Computed values

A (010)-oriented surface of ZnBeGe2N4 (#31) was studied in r2SCAN, where its surface formation energy equals 1.12 J/m2.

Within r2SCAN, a (101)-oriented surface of TmNiGa (#62) (spin polarization neglected) is found to have a surface formation energy of 1.28 J/m2.

Within r2SCAN, a (01-14)-oriented surface of Y3ZnIn2 (#164) is found to have a surface formation energy of 1.02 J/m2.

Within r2SCAN, a (110)-oriented surface of Ti2Ni-type Hf2Co (spin polarization neglected) is found to have a surface formation energy of 2.04 J/m2.

Within r2SCAN, a (10-11)-oriented surface of calcium magnesium nitride (#164) is found to have a surface formation energy of 1.04 J/m2.

A (001)-oriented surface of RbGd2CuTe4 (#63) was studied in r2SCAN, where its surface formation energy equals 0.33 J/m2.

Within r2SCAN, the (010) surface of KTlSe3 (Cmc21) is found to have a surface formation energy of 0.20 J/m2.

A (11-20)-oriented surface of K2BaMnV2O8 (#164) was studied in r2SCAN (remark: may be polar), where its surface formation energy equals 1.45 J/m2.

Within r2SCAN, a (11-23)-oriented surface of Cu3MgFe2O8 (#166) is found to have a surface formation energy of 1.31 J/m2.

Within r2SCAN, a (010)-oriented surface of Cu2HgGeSeS3 (#8) is found to have a surface formation energy of 0.51 J/m2.

The (20-21) surface of Ti2InC (P63/mmc) was studied in r2SCAN, where its surface formation energy equals 1.97 J/m2.

Within r2SCAN+rVV10, a (01-12)-oriented surface of RbNa2YI6 (#146) (remark: perhaps lowered by a distortion) is found to have a surface formation energy of 0.22 J/m2.

A (100)-oriented surface of Zr3V3C (#227) was studied in r2SCAN, where its surface formation energy equals 2.05 J/m2.

A (01-11)-oriented surface of Sr2(CN2)F2 (#164) was studied in r2SCAN, where its surface formation energy equals 0.41 J/m2.

A (10-12)-oriented surface of ZrTa2B6 (#191) was studied in r2SCAN, where its surface formation energy equals 2.50 J/m2.

A (0001)-oriented surface of Y3N2 (#166) was studied in r2SCAN, where its surface formation energy equals 1.03 J/m2.

A (121)-oriented surface of Hf3Co4Ge2Si2 (#71) was studied in r2SCAN, where its surface formation energy equals 1.86 J/m2.

Within r2SCAN, a (40-1)-oriented surface of Zn2TeS (#8) (remark: may be polar) is found to have a surface formation energy of 0.45 J/m2.

A (111)-oriented surface of C4N4Te (#19) was studied in r2SCAN+rVV10, where its surface formation energy equals 0.20 J/m2.

A (001)-oriented surface of Al(SeH)Se (#6) was studied in r2SCAN, where its surface formation energy equals 0.09 J/m2.

A (331)-oriented surface of KSrCeSbO6 (#216) was studied in r2SCAN (remark: may be polar), where its surface formation energy equals 1.44 J/m2.

A (010)-oriented surface of RbKSiO3 (#40) was studied in r2SCAN (remark: perhaps lowered by a distortion), where its surface formation energy equals 0.52 J/m2.

A (011)-oriented surface of Fe3Al2Si3 (#2) (spin polarization neglected) was studied in r2SCAN, where its surface formation energy equals 2.11 J/m2.

Within r2SCAN, a (100)-oriented surface of CaAl2Se2S2 (#40) is found to have a surface formation energy of 0.37 J/m2.